When R3m-structured InGaZnO4 with 4.9×10²⁰ Al atoms per cubic centimeter in place of 4% of its Zn atoms (host crystal with unmixed Ga and Zn layers at its undoped r2SCAN lattice constants, regularly spaced neutral dopants, without spin-orbit effects) is calculated with LAK on r2SCAN geometries (remark: not checked against measurements), the ratio of doped to pristine band group velocity at the Fermi level, with supercell folding corrected for is 1, the spectral weight of the unfolded band at the Fermi surface is 99 %, the relative Al weight in the band's Fermi-surface states is 0.2 % and the replaced-atom character of the undoped band at the Fermi surface is 0.4 %.
When Al-doped Ge (Fd-3m, 6.8×10²⁰ cm⁻³, 1.56 at.% substitutional Al) (periodic arrangement of neutral dopant atoms, undoped bulk r2SCAN cell dimensions, without spin-orbit coupling, E_CBM evaluated at L) is calculated with r2SCAN meta-GGA (remark: not checked against measurements), the ratio of doped to pristine band group velocity at the Fermi level, with supercell folding corrected for is 0.99, the spectral weight of the unfolded band at the Fermi surface is 96 %, the relative Al weight in the band's Fermi-surface states is 1.6 % and the replaced-atom character of the undoped band at the Fermi surface is 1.6 %.